First-principles data

Magnesium substituting for silicon in alpha-quartz silica (charge -1, spin 1/2, about C1 symmetry, nucleus: O with 1 Si at 1.57 Å and 1 Mg at 1.88 Å, 2.76 Å from the atom with the most spin) was studied in r2SCAN on HSE06 geometries (remark: HSE06, which gave the structure, may spread the hole too far; in a test radical the isotropic part was over 25% off the all-electron value), where its a_iso(¹⁷O) equals -30.7 MHz and its A_dip(¹⁷O) (A∥ = A_iso + 2A_dip) equals -33.6 MHz.